DFT (r2SCAN) gives Mg$_2$Pd$_5$Pt$_4$ (P$\bar{1}$, triclinic) an average volume per atom of 15 Å³/atom.
r2SCAN+rVV10 predicts that Na$_2$Ba$_2$BiSb (P$\bar{6}$m2, hexagonal) has an average volume per atom of 35 Å³/atom.
DFT (r2SCAN) gives CuNiCoS4 (Imma) an average volume per atom of 15 Å³/atom.
r2SCAN+rVV10 predicts that Ba2YSe3 (P-3m1) has an average volume per atom of 31 Å³/atom.
DFT (r2SCAN) predicts that LiCmTi$_2$O$_6$ (Pmc2$_1$, orthorhombic) has an average volume per atom of 11 Å³/atom.
r2SCAN+rVV10 predicts that BaSr$_2$BiN (P4/mmm, tetragonal) has an average volume per atom of 30 Å³/atom.
DFT (r2SCAN) gives Pd$_2$Zn$_4$GaAl (P$\bar{6}$m2, hexagonal) an average volume per atom of 15 Å³/atom.
DFT (r2SCAN) gives Ti$_2$Mo$_2$Ru (I4/mmm, tetragonal) an average volume per atom of 15 Å³/atom.